With transition-state theory on HSE06-D3(BJ)//r²SCAN+rVV10, we obtain for the reaction N-H* + RuCp2 → N-Ru(C5H5)* + CpH (RuCp2 = bis(cyclopentadienyl)ruthenium) on β-Si3N4(0001) with 6.0 Si-H and 6.0 NH per nm² (1.50 nm² cell, gas at 10 Pa) (remark: r2SCAN+rVV10 missed its lab check on sticking probabilities; with estimated vibrations) a log10(k/s⁻¹) from the adsorbed state at 250 °C of -17.5. Calculations on the reaction AlH3(NMe3) → AlH3* + NMe3 (AlH3(NMe3) = trihydrido(trimethylamine)aluminium) on amorphous SiO2 with 4.1 OH/nm² (supercell area 1.45 nm², p_gas = 10 Pa) with transition-state theory on ωB97M-V//r²SCAN+rVV10 (remark: r2SCAN+rVV10 missed its lab check on sticking probabilities; one patch of a glass that a learned potential made; the saddle may be that of another motion; the slab has a lower form) yield a log10(k/s⁻¹) from the adsorbed state at 250 °C of 5.1. Calculations on the reaction [C2H3O2]* + HfCp(OMe)3 → OMe* + [C2H3O2]Hf(C5H5)(OMe)2* (HfCp(OMe)3 = (cyclopentadienyl)trimethoxohafnium) at a full inhibitor layer of acetic acid (bound by AcOH + OH* → C2H3O2* + H2O; 6.7 per nm²), less one molecule per cell, on amorphous HfO2 with 6.7 OH per nm² (1.19 nm² cell, gas at 10 Pa) with transition-state theory on ωB97M-V//r²SCAN+rVV10 (remark: not checked against measurements; a higher saddle may lie on the way; an unconfirmed saddle; one patch of a glass that a learned potential made; with estimated vibrations) yield a log10(k/s⁻¹) from the adsorbed state at 250 °C of -4.2. With transition-state theory on rev-vdW-DF2//r²SCAN+rVV10, we obtain for the reaction O-H* + Ru(tmm)(CO)3 → O-Ru(CO)3(tmm·H)* (Ru(tmm)(CO)3 = tricarbonyl(trimethylenemethane)ruthenium) at a full inhibitor layer of (dimethylamino)trimethylsilane (bound by SiMe3(NMe2) + H* → SiC3H9* + C2H7N; 2.8 per nm²), less one molecule per cell, on wurtzite CoO(0001) with 5.7 bridging OH per nm² (a model of cobalt's native oxide) (1.40 nm² cell, gas at 10 Pa) (remark: not checked against measurements; this method nearly closes the oxide's gap; with estimated vibrations) a log10(k/s⁻¹) from the adsorbed state at 250 °C of -2.3. With transition-state theory on optB88-vdW//r²SCAN+rVV10, we obtain for the reaction Hf(MeCp)2Me(OMe) → Hf(MeCp)2(OMe)* + Me* (Hf(MeCp)2Me(OMe) = methoxo(methyl)bis(methylcyclopentadienyl)hafnium) at a full inhibitor layer of butanethiol (bound by BuSH → C4H9S* + ½ H2; 6.1 per nm²) on W (110), bare (supercell area 1.48 nm², p_gas = 10 Pa) (remark: not checked against measurements; from a constrained structure, not a true saddle; with estimated vibrations) a log10(k/s⁻¹) from the adsorbed state at 250 °C of -63.1. Calculations on the reaction [C2H3O2]* + Ru(tmm)(CO)3 → [C2H3O2]Ru(tmm)(CO)2* + CO (Ru(tmm)(CO)3 = tricarbonyl(trimethylenemethane)ruthenium) at a full inhibitor layer of acetic acid (bound by AcOH + OH* → C2H3O2* + H2O; 4.1 per nm²) on amorphous MoO3 with 4.1 OH per nm² (a model of molybdenum's native oxide) (1.46 nm² cell, gas at 10 Pa) with transition-state theory on rev-vdW-DF2//r²SCAN+rVV10 (remark: not checked against measurements; a structure isn't fully relaxed; from a constrained structure, not a true saddle; one patch of a glass that a learned potential made; the reference layer relaxed to a lower form; with estimated vibrations) yield a log10(k/s⁻¹) from the adsorbed state at 250 °C of -3.4. Calculations on the reaction MoOF3* + H2 → MoHF3(OH)* on a-WO3:OH (4.1 nm⁻², W native-oxide model) after MoOF4 chemisorption, O-H* + MoOF4 → O-MoOF3* + HF (supercell area 1.46 nm², p_gas = 10 Pa) with transition-state theory on HSE06-D3(BJ)//r²SCAN+rVV10 (remark: not checked against measurements; from a constrained structure, not a true saddle; one patch of a glass that a learned potential made; the precursor's own reaction is doubtful; with estimated vibrations) yield a log10(k/s⁻¹) from the adsorbed state at 250 °C of -10.4. Calculations on the reaction O-[C5H10F3Si]* + MoO2Cl2 → O-MoOCl2(O[C5H10F3Si])* at a full inhibitor layer of (dimethylamino)dimethyl(3,3,3-trifluoropropyl)silane (bound by SiMe2(C2H4CF3)(NMe2) + H* → SiC5H10F3* + C2H7N; 1.8 per nm²) on amorphous Al2O3 with 7.2 OH/nm² (supercell area 1.11 nm², p_gas = 10 Pa) with transition-state theory on HSE06-D3(BJ)//r²SCAN+rVV10 (remark: not checked against measurements; one patch of a glass that a learned potential made; the slab has a lower form; with estimated vibrations) yield a log10(k/s⁻¹) from the adsorbed state at 400 °C of 2.0. Calculations on the reaction Ta(NMe2)5 → Ta(NMe2)4* + NMe2* (Ta(NMe2)5 = pentakis(dimethylamido)tantalum) at a full inhibitor layer of bis(dimethylamino)dimethylsilane (bound by SiMe2(NMe2)2 → SiC6H17N2* + ½ H2; 1.9 per nm²), less one molecule per cell, on Ru (0001), bare (supercell area 1.57 nm², p_gas = 10 Pa) with transition-state theory on optB88-vdW//r²SCAN+rVV10 (remark: not checked against measurements; from a constrained structure, not a true saddle; the inhibitors move aside, over an unknown barrier; the top may be a constrained point on the way into the layer; with estimated vibrations) yield a log10(k/s⁻¹) from the adsorbed state at 250 °C of -7.2. With transition-state theory on optB88-vdW//r²SCAN+rVV10, we obtain for the reaction Y(MeCp)3 → C18H20Y* + H* (by C-H scission, with the H going to the surface's N; Y(MeCp)3 = tris(methylcyclopentadienyl)yttrium) on clean TiN (100) facet (supercell area 1.16 nm², p_gas = 10 Pa) (remark: r2SCAN+rVV10 missed its lab check on sticking probabilities; with estimated vibrations) a log10(k/s⁻¹) from the adsorbed state at 250 °C of 0.9. Calculations on the reaction O-H* + RuO4 → O-RuO3(OH)* on Si0.5Ge0.5(100) terminated with OH on the Si atom and H on the Ge atom of every dimer, on alternate sides of the row (supercell area 1.22 nm², p_gas = 10 Pa) with transition-state theory on HSE06-D3(BJ)//r²SCAN+rVV10 (remark: r2SCAN+rVV10 missed its lab check on sticking probabilities; a lower path may exist; a lower, reacted state exists; an electron probably moves on adsorption; one random arrangement of the alloy; with estimated vibrations) yield a log10(k/s⁻¹) from the adsorbed state at 250 °C of 9.6. With transition-state theory on r²SCAN+rVV10, we obtain for the reaction [C4H9S]* + MoCp2H2 → H* + [C4H9S]MoH(C5H5)2 (MoCp2H2 = bis(cyclopentadienyl)dihydridomolybdenum) at a full inhibitor layer of butanethiol (bound by BuSH → C4H9S* + ½ H2; 5.9 per nm²) on Mo (110), bare (supercell area 1.54 nm², p_gas = 10 Pa) (remark: not checked against measurements; a higher saddle may lie on the way; from a constrained structure, not a true saddle; the top may be a constrained point on the way into the layer; with estimated vibrations) a log10(k/s⁻¹) from the adsorbed state at 250 °C of -34.2.